First-principles data

Zr2TiS4Se2 (No. 8)
functional: HSE03
theoretical direct band gap: 1.071 eV

InGa2AlSe6(110) slab (No. 15), 8.4 Å film
functional: PBEsol
theoretical direct band gap: 1.133 eV

LiScF4(001) slab (No. 88), 5.0 Å film
functional: HSE12s
theoretical direct band gap: 9.917 eV

PbSn2S2Se (Cmc21), (110) surface, 5.7 Å film
functional: PBEsol
theoretical direct band gap: 1.685 eV

chalcopyrite InGaAs2(110) slab, 10.4 Å film
functional: HSEsol
theoretical direct band gap: 1.391 eV
measured: Ga0.5In0.5As (alloy, F-43m): band gap = 0.72 eV (polycrystal, 300 K, direct, n = 5e16 to 2.5e18 cm-3, photoconductivity)

Y2ScIn3Se6 (C2/m), (010) surface, 6.0 Å film
functional: MS1
theoretical direct band gap: 0.968 eV

In2GaP2As(010) slab (No. 8), 4.1 Å film
functional: LDA
theoretical direct band gap: 1.843 eV

LiZrRhSn(110) slab (No. 216), 9.0 Å film
functional: HISS+SOC
theoretical direct band gap: 0.319 eV